Task: estimate the r²SCAN result for SrAu2AgAl2 [P-3m1, #164].
Answer: unit-cell edge length a 4.422 Å, cell length c 7.503 Å, theoretical density 8.410 g/cm3 and mean nearest-neighbor separation 2.750 Å

Q: What does r²SCAN give for calcium pyrovanadate [C2/m, #12] (remark: without LO-TO splitting)?
A: The highest-frequency Γ mode without LO–TO splitting is 935 1/cm.

Task: estimate the optB88-vdW+SOC result for ScCo2Sn [Fm-3m].
Answer: magnetic moment 0.26 Bohr magnetons per atom
As measured, ScCo2Sn (Fm-3m) has a saturation moment per atom of 0.255 μB (at 4.2 or 5 K).

Q: What does HSE06 give for RuRh2Pt [I-4m2]?
A: The N(E) within ~0.2 eV of E_F is 0.906 states/eV per atom and the average electron speed at the Fermi level is 5.713 10⁵ m/s.

Q: What does GGA-PBEsol give for tantalum monophosphide [I4_1md, #109] (-1.2% axial strain in the [001] direction)?
A: The energy difference ΔE with respect to the unstrained lattice is 1.828 meV/atom and the uniaxial tensile stress (negative in compression) is -2.821 GPa.

Q: What does GGA-PBEsol give for RbLaSeTe [R3m]?
A: The formation energy is -1.61 eV atom⁻¹.

Task: estimate the PBEsol+DMFT result for ScZrNi2 [Cmmm, #65].
Answer: calculated bandgap energy 0.00 eV

Q: What does MACE-MPA-0 (machine-learned potential) give for Ta3Ir6CuAu2 [Immm, #71]?
A: The polycrystalline shear wave velocity is 2.407 km s⁻¹ and the θ_D from elastic constants is 322.9 K.